At the PBEsol level, an In-for-Al substitution (InAl) in LaPd₂Al₃ [No. 191] (16.7% In doping) shows a density of states within about 0.4 eV of the Fermi level of 0.478 states/eV per atom.

At the r2SCAN level, a neutral vacant Hf site (VHf) (site 1 of 7) in Hf₇TaC₆N₂ [No. 8] (supercell of 48 atoms) shows a density of states within about 0.4 eV of the Fermi level of 0.169 states/eV per atom.

According to HSE06, Ta₃W₄Cr [No. 123] has a density of states within about 0.4 eV of the Fermi level of 0.479 states/eV per atom.

At the PBEsol+SOC level, a neutral H interstitial defect (Hᵢ) in Ta₂NbMoB₄ [No. 38] (supercell of 24 atoms) shows a density of states within about 0.4 eV of the Fermi level of 0.320 states/eV per atom.

At the HSE06 level, Zr6NbMoC8 [C2/m] shows a density of states within about 0.4 eV of the Fermi level of 0.187 states/eV per atom.

According to PBEsol, a neutral Ga-on-Mn antisite (GaMn) (11-fold site) in Mn₃Ga₄ [No. 166] (supercell of 28 atoms) has a density of states within about 0.4 eV of the Fermi level of 0.598 states/eV per atom, a spin polarisation near the Fermi level of -43.93 %, a net spin moment of the cell of 24.29 μB and a largest spin moment on one atom of 2.405 μB.

At the PBEsol+D3(BJ) level, a Si-for-Se substitution (SiSe) (next to 2 Cu and 2 Ge) in orthorhombic Cu₂GeSe₃ [No. 44] (1 in every 15 substituted) shows a density of states within about 0.4 eV of the Fermi level of 0.288 states/eV per atom.

At the r2SCAN level, a Co-for-Cu substitution (CoCu) (site 4 of 4) in Mo₃Cu₄Al₄ [No. 8] (1 in every 12 substituted) shows a density of states within about 0.4 eV of the Fermi level of 0.508 states/eV per atom.

At the LDA level, Cu substituting for Fe in FeSi2 [P4/mmm] (1 in 8) shows a density of states within about 0.4 eV of the Fermi level of 0.406 states/eV per atom, a spin polarisation near the Fermi level of 16.15 %, a net spin moment of the cell of 1.501 μB and a largest spin moment on one atom of 0.321 μB.

At the r2SCAN+SOC level, a Cd-for-Ga substitution (CdGa) in HfZn₃Ga₃ [No. 166] (1 in every 12 substituted) shows a density of states within about 0.4 eV of the Fermi level of 0.307 states/eV per atom.

According to r2SCAN+rVV10, Ta3Co6AsP5 [P31c] (far pair) has a density of states within about 0.4 eV of the Fermi level of 0.553 states/eV per atom.

According to SCAN+rVV10, a P-for-B substitution (PB) (site 2 of 3) in Mg₂Al₃B₁₀ [No. 191] (10% P doping) has a density of states within about 0.4 eV of the Fermi level of 0.117 states/eV per atom.

At the PBEsol level, Sr substituting for La in Ca2LaAl9 [R-3m] (1 in 4) shows a density of states within about 0.4 eV of the Fermi level of 0.445 states/eV per atom.

At the HSE06 level, NbW₃Co₄Ge₄ [No. 6] shows a density of states within about 0.4 eV of the Fermi level of 0.373 states/eV per atom.

According to r2SCAN+rVV10, a neutral Ni-on-Cu antisite in Ni4CuAl3 [P4/mmm] (32-atom cell) has a density of states within about 0.4 eV of the Fermi level of 0.533 states/eV per atom.

At the PBEsol level, a Mn-for-Fe substitution (MnFe) in FePt₂Ni [No. 99] (1 in every 8 substituted) shows a density of states within about 0.4 eV of the Fermi level of 1.182 states/eV per atom, a spin polarisation near the Fermi level of -21.02 % and a largest spin moment on one atom of 3.224 μB.

According to optPBE-vdW, a neutral Hf-on-Pd antisite (HfPd) (site 3 of 4) in LaHf₂Pd₉ [No. 123] (supercell of 24 atoms) has a density of states within about 0.4 eV of the Fermi level of 0.422 states/eV per atom.

At the rVV10 level, a neutral vacant S site (VS) (next to 2 Hf and 1 Zr) in Hf₂ZrTaS₈ [No. 12] (supercell of 36 atoms) shows a density of states within about 0.4 eV of the Fermi level of 0.401 states/eV per atom.

According to HSE06, a neutral Hf-on-V antisite (site 1 of 2) in HfV3C4 [R-3m] (32-atom cell) has a density of states within about 0.4 eV of the Fermi level of 0.294 states/eV per atom.

At the HSEsol level, a neutral vacant Mo site (VMo) in ordered TaW₀.₅Mo₀.₅ [No. 216] (supercell of 32 atoms) shows a density of states within about 0.4 eV of the Fermi level of 0.679 states/eV per atom.

At the OFR2 level, a Cl-for-Te substitution (ClTe) (3-fold site) in In₃Te₄ [No. 166] (1 in every 16 substituted) (remark: doubtful) shows a density of states within about 0.4 eV of the Fermi level of 0.252 states/eV per atom.

According to PBEsol, Ba₂IrGaN [No. 123] has a density of states within about 0.4 eV of the Fermi level of 0.571 states/eV per atom.

At the OFR2 level, a neutral O interstitial defect (Oᵢ) in Sr₈BiSb₅ [No. 82] (supercell of 28 atoms) shows a density of states within about 0.4 eV of the Fermi level of 0.575 states/eV per atom.

According to r2SCAN, MnAl₃ [No. 139] (remark: doubtful: the average over energy may be far from the value at the Fermi level itself, and can even change the other way) has a density of states within about 0.4 eV of the Fermi level of 0.280 states/eV per atom and a spin polarisation near the Fermi level of 31.61 %.